DFT results

## β-Si3N4(0001) with 6.0 NH2 and 6.0 NH per nm², Ti atom (bonded to 4 O, and to N of the surface) of intact adsorbed Ti(OiPr)4, coverage 0.67 per nm²
r2SCAN on r2SCAN+rVV10 geometries results
remark: less sure, as electrons probably drifted into a level that the hole pulls down
Bader charge of Ti (with the core hole, counting its charge): 2.03 e
adsorbate's gain of Bader electrons with the core hole (which overstates the charge transfer): 0.17